Computed values

Calculations on Cr_Ge in zincblende GeSi (ordered structure, neutral charge state, 2 unpaired electrons) with PBEsol (remark: from a small supercell, whose images affect the defect strongly) yield a separation between the chromium atom and each of its 4 nearest silicon atoms of 2.38 Å and a Cr–Si bond-stretching force constant (4 nearest Si neighbours) of 7.5 eV/Å².
With HSE06, we obtain for Cr_i in silicon (q = +1, 5 unpaired spins) a separation between the chromium atom and each of its 4 nearest silicon atoms of 2.47 Å, a Cr–Si bond-stretching force constant (4 nearest Si neighbours) of 4.9 eV/Å², a chromium–silicon separation for the 5th to 10th closest neighbouring silicon atoms of 2.74 Å and a Cr–Si stretching force constant for the 5th to 10th nearest Si atoms of 1.5 eV/Å².